Computed values

## HfO2 (Pca21), Si on Hf's site next to Ti on Hf's site, charge -3, spin 3/2, about C1 symmetry, nucleus: Si with 3 O at 1.67 to 1.70 Å, part of the defect, 3.24 Å from the atom with the most spin
PBEsol on HSE06 geometries results
remark: a state with opposed spins is lower; the ground state is unsure; the electron may be partly the host's own; the isotropic part lacks core polarization
isotropic ²⁹Si hyperfine coupling a: -504 MHz
axial ²⁹Si hyperfine coupling b (A∥ = a + 2b): -17.8 MHz

## (2×1)-reconstructed Ge(100) surface with each dimer atom capped by one H, F atom (in ClFH; bonded to Cl) of reacted ClF3 (split into ClF (on H) and 2 × F (on Ge)), adsorbed at an areal density of 0.78/nm²
HSE06 ΔSCF on r2SCAN+rVV10 geometries results
remark: not checked against measurements; other products may be lower; less sure, as electrons probably drifted into a level that the hole pulls down
core-level F 1s binding-energy shift (relative to F bonded to Cl in gaseous ClF3, a mean over 3 such atoms): -6.35 eV

## β-phase Ga2O3(-201) with an amorphous Al2O3 overlayer, Ga atom (bonded to 5 O at 1.95 to 2.23 Å and 1 Ga at 2.61 Å; 1.9 Å from the defect's centre; 2.1 Å into the β-Ga2O3 from the interface) at an O vacancy (charge 0; 0.8 Å into the β-Ga2O3 from the interface) in a stack
PBEsol ΔSCF on HSE06 geometries results
remark: atoms' shifts narrowly missed their lab check; one small model of the interface; the glass has partly ordered
core-level Ga 2p binding-energy shift (relative to the mean line inside the β-Ga2O3 without the defect): -0.28 eV
initial-state part of the Ga 2p shift (relative to the mean line inside the β-Ga2O3 without the defect): 0.24 eV
final-state (screening) part of the Ga 2p shift (relative to the mean line inside the β-Ga2O3 without the defect): -0.52 eV

## hydroxylated α-Al2O3(0001), with 15.3 bridging OH per nm², surface O atom (bonded to H and Al, and to W of the adsorbate; donating 2 H bonds to O; 0.7 Å above the adsorbate-free surface's top heavy atom) beside intact adsorbed WOCl4, coverage 0.73 per nm²
r2SCAN+rVV10 results
remark: a bond of the surface opens
bond length O-H: 0.99 Å
bond length O-Al: 2.16 Å
bond length O-W (to the adsorbate): 2.01 Å
shortest hydrogen-bond length from H to its acceptor (donated to O): 1.92 Å

## hydroxylated wurtzite-structure ZnO(10-10) slab with 3.0 on-top OH, 3.0 bridging OH and 3.0 H2O per nm², reaction O-H* + Si2Cl6 → O-Si(SiCl3)Cl2* + HCl (first ligand exchange; SiCl3 = trichlorosilyl), 1.34 nm² simulation cell
HSE06-D3(BJ)//r2SCAN+rVV10 results
remark: not checked against measurements
reaction energy (from the separated reactants to the separated products): -1.02 eV
reaction energy (from the separated reactants to the adsorbed products, before desorption): -1.19 eV
desorption energy of the gaseous product: 0.16 eV

## bixbyite In2O3 (Ia-3, no. 206), (Zn_In–Zn_In) defect complex, charge -1, spin 1/2, on the In site with 6 O at a mean 2.18 Å and the In site with 6 O at a mean 2.19 Å, about C1 symmetry, nucleus: In with 6 O at 2.14 to 2.25 Å, 2.25 Å from the atom with the most spin
HSE results
remark: this charge is never the stable one
quadrupole coupling eQVzz/h of ¹¹⁵In: -60.0 MHz
field-gradient asymmetry η: 0.84
net spin on the atom (in its Voronoi cell): -0.009 electrons
net s spin on the atom (in its PAW sphere): -0.007 electrons
net p spin on the atom (in its PAW sphere): -0.007 electrons
net d spin on the atom (in its PAW sphere): 0.002 electrons

## (2×1)-reconstructed silicon (100) surface with one bromine atom bonded to each dimer atom, recoil ejection of Si from the surface, outward normal kick, Si site with 4 Si-Si bonds to the surface, 3.31 Å down from the uppermost atom, 1.18 nm² surface cell at 0 K
r2SCAN molecular dynamics results
remark: not checked against measurements
outward kinetic energy left to the Si once it has escaped (estimated after a recoil of 17.93 eV): 1.45 eV
outward kinetic energy left to the Si once it has escaped (estimated after a recoil of 19.77 eV): 3.70 eV

## bare Ta(110), C atom (bonded to H, 2 C and O) of intact adsorbed iPrOH, coverage 0.81 per nm²
r2SCAN+rVV10 results
remark: at best metastable, as a reacted form is lower
bond length C-H: 1.10 Å
bond length C-C: 1.51 Å
bond length C-O: 1.51 Å
height above the adsorbate-free surface's top heavy atom: 3.1 Å

## a Si vacancy with added H near the interface of Si3N4 on Si(001), 1.2 Å into the Si from interface 1
r²SCAN results
remark: one site in one model; one charge is only metastable; includes a wider rearrangement of the stack; the same calculation in HSE06 missed its lab check
transition level above valence band of Si (-1/-2): 3.54 eV
transition level above valence band of Si (-1/-3): 2.83 eV

## amorphous In-Ga mixed oxide with a molar In-to-Ga ratio of 2:1, In atom (bonded to 6 O at 2.09 to 2.39 Å), no defects, quench #7
LAK on r2SCAN geometries results
remark: such values missed their lab check, which had only other elements; a learned potential made the glass
quadrupole coupling C_Q of ¹¹⁵In: 92 MHz

## amorphous multicomponent oxide with In, Ga and Zn cations in a mole ratio of 2:1:1, O atom (bonded to 3 In; 2.63 Å from the defect) at an O vacancy holding one H (charge -1; as H on metal; the missing O was bonded to 1 In, 1 Ga and 1 Zn; nearest metals Ga at 1.5 Å, In at 1.8 Å, Zn at 2.1 Å, In at 3.6 Å and In at 3.6 Å)
HSE06 on r2SCAN geometries results
remark: such values missed their lab check; a learned potential made the glass; it may ionize in a larger cell; metals trap two of the electrons, and in HSE06 such forms are almost never as stable as charge +1
quadrupole coupling C_Q of ¹⁷O: 4.11 MHz

## reaction Rh(MeCp)* → Rh* + (MeCp)* on Rh(100)
r2SCAN+rVV10//rev-vdW-DF2 results
remark: this method puts whole depositions too far uphill; a ligand is bound by another atom than usual; an adsorbate's ring lies on the surface, and has nearly left its metal
reaction energy (each species adsorbed separately): -0.11 eV

## zinc-blende SiC (3C, F-43m) with 3.12% V substitution on the C sublattice (1.5×10²¹ dopants/cm³), non-SOC calculation, ordered array of charge-neutral dopants, undoped r2SCAN cell parameters, dopant point group 3m
LAK on r2SCAN geometries results
remark: not checked against measurements; the valence band edge is ill-defined
mean energy of the minority-spin V d level in the conduction band (above the valence band edge): 3.82 eV
bottom of the minority-spin V d level in the conduction band (above the valence band edge): 2.19 eV
top of the minority-spin V d level in the conduction band (above the valence band edge): 5.56 eV
filling of the minority-spin V d level in the conduction band: 0.0 %
share on V of the minority-spin V d level in the conduction band: 38 %

## (0001)-oriented AlN with three-quarters of a monolayer of fluorine atoms, referenced to the topmost aluminum layer, surface Al atom (bonded to 3 N and F; 1.8 Å below the adsorbate-free surface's top heavy atom; Al-N 1.86 to 1.93 Å, Al-F 1.90 Å) beside intact adsorbed AlCl3, adsorbed at an areal density of 1.00/nm²
r2SCAN ΔSCF on r2SCAN+rVV10 geometries results
remark: its lab check passed, but had no case like this; the slab has an unscreened polarization field; partly dissociated, with a bond stretched by over 18%; the slab's own field lowers the top's lines by roughly 0.55 eV against the substrate's; its calibration, in a metal, may not carry over; at best metastable, as a reacted form is lower; a bond of the surface opens
core-level Al 2p3/2 binding energy (from the vacuum level of the adsorbate-free surface, calibrated to one measured line): 80.88 eV

## h-BN, (B_N–H_i) defect complex, at the measured lattice, charge 0, spin 1/2, about Cs symmetry, nucleus: B with 2 N at 1.43 to 1.44 Å and 1 B at 1.59 Å, 1.59 Å from the atom with the most spin, mean of 2 alike
DD-PBE0 on HSE06 geometries results
isotropic ¹¹B hyperfine coupling a: -15.3 MHz
axial ¹¹B hyperfine coupling b (A∥ = a + 2b): 3.69 MHz
quadrupole coupling eQVzz/h of ¹¹B: 4.53 MHz
net spin on the atom (in its Voronoi cell): 0.026 electrons

## Zn2SnO4 (P4122) with Sb on 6.25% of the Zn sites (1.5×10²¹ cm⁻³), periodic array of neutral dopants, site beside 4 O, at the undoped r2SCAN lattice, site symmetry 2, no spin-orbit coupling
r²SCAN results
remark: not checked against measurements
Fermi level above the conduction band edge (undoped host with as many electrons in rigid bands): 1.380 eV
density of states at the Fermi level (undoped host with as many electrons in rigid bands): 2.2e+21 per eV per cm³

## amorphous GeS2, reaction Ge-S + H2S → Ge-SH + H-S of one molecule with one Ge-S bond, at one 2.21 Å bond picked as typical, with the attacked Ge bonded to 4 S, and the leaving S to 2 Ge at an angle of 98° to the bond
r2SCAN on r2SCAN+rVV10 geometries results
remark: the same calculation in r2SCAN+rVV10 missed its lab check on reaction energies; a learned potential made the glass
reaction energy (from the free gas and the empty glass, negative if favourable): 0.97 eV

## an adatom of Al on free-standing monolayer GaTe
HSE results
remark: the same atoms are lower as another defect; such sites, shapes and spins missed their lab check
net spin moment (charge +1): 0.0 μB
distance from the Al atom to its nearest neighbour, Te (charge +1): 3.10 Å
height of the Al atom above the sheet's outer atomic plane (charge +1): 1.98 Å
Bader charge of the Al atom (charge +1): 0.68 e
net spin moment (charge 0): 1 μB
distance from the Al atom to its nearest neighbour, Te (charge 0): 3.08 Å

## pristine (0001) facet of β-phase Si3N4, N atom (in C8H21N2Si; bonded to 2 C and Si, and to Si of the surface) of reacted SiH2(NEt2)2 (split into C8H21N2Si (on N and Si) and H (on Si)), adsorbed at an areal density of 0.67/nm²
r2SCAN ΔSCF on r2SCAN+rVV10 geometries results
remark: its lab check passed, but had no case like this; the surface is metastable, as it has a lower form; other products may be lower
core-level N 1s binding energy (from the vacuum level of the adsorbate-free surface, calibrated to one measured line): 405.90 eV
core-level N 1s binding-energy shift (relative to the substrate's own line): 3.27 eV
initial-state part of the N 1s shift (relative to the substrate's own line): 3.19 eV
final-state (screening) part of the N 1s shift (relative to the substrate's own line): 0.08 eV

## diffusion of S along the (11-22)[1-100] symmetric tilt GB in hcp Ru
GGA-PBEsol results
remark: the same calculation in r2SCAN missed its lab check
energy of the substitutional S above the most stable state of S there: 0.00 eV
energy of the pair of substitutional S and a vacancy on Ru sites above the most stable state of S there: 1.37 eV
energy of the S interstitial or interstitialcy above the most stable state of S there: 0.21 eV

## GaAs (F-43m) with Hf on 1.56% of the Ga sites (3.4×10²⁰ cm⁻³), periodic array of neutral dopants, at the undoped r2SCAN lattice, no spin-orbit coupling
LAK on r2SCAN geometries results
remark: the same calculation in HSE06 missed its lab check
calculated change in the band gap on doping (between the host-like band edges): 0.066 eV

## InGaZnO4 (P2/m, no. 10), W_Ga center, Ga and Zn ordered in rows, charge +2, spin 1/2, about Cs symmetry, nucleus: Ga with 4 O at 1.87 to 1.92 Å, 3.26 Å from the atom with the most spin
r2SCAN on HSE06 geometries results
remark: sensitive to the k-mesh
quadrupole coupling eQVzz/h of ⁶⁹Ga: -10.9 MHz
net spin on the atom (in its Voronoi cell): 0.019 electrons

## α-cristobalite SiO2(101) surface with 4.9 single silanol groups per nm², Si atom (in C3H9O5Si; bonded to 3 O, and to O of the surface) of the adsorbed product of the step O-SiMe(OMe)2* + O3 → O-Si(OMe)2(OOOMe)* (earlier: SiMe(OMe)3 binds at O-H and loses OMe as MeOH), adsorbed at an areal density of 0.61/nm²
r2SCAN ΔSCF on r2SCAN+rVV10 geometries results
remark: not checked against measurements; the product may have lower forms
core-level Si 2p3/2 binding-energy shift (relative to Si bonded to 3 O and C in gaseous SiMe(OMe)3): 1.27 eV
initial-state part of the Si 2p3/2 shift (relative to Si bonded to 3 O and C in gaseous SiMe(OMe)3): 1.90 eV
final-state (screening) part of the Si 2p3/2 shift (relative to Si bonded to 3 O and C in gaseous SiMe(OMe)3): -0.63 eV

## β-Ga2O3 (C2/m, no. 12), Au_Ga center, charge state -2, at the Ga site coordinated by 6 O at 1.94–2.07 Å
r²SCAN results
remark: such values missed their lab check
initial-state O 1s binding-energy shift from the perfect crystal (one atom 2.2 Å from the defect's centre, the lower in value of 2 sorts there): -1.65 eV
initial-state O 1s binding-energy shift from the perfect crystal (mean over 2 atoms 2.2 Å from the defect's centre, the higher in value of 2 sorts there): -0.62 eV
initial-state O 1s binding-energy shift from the perfect crystal (one atom 2.4 Å from the defect's centre): -1.40 eV
initial-state O 1s binding-energy shift from the perfect crystal (mean over 2 atoms 2.6 Å from the defect's centre): -1.38 eV
initial-state O 1s binding-energy shift from the perfect crystal (one atom 3.2 Å from the defect's centre): -0.49 eV
initial-state O 1s binding-energy shift from the perfect crystal (one atom 3.3 Å from the defect's centre): -0.72 eV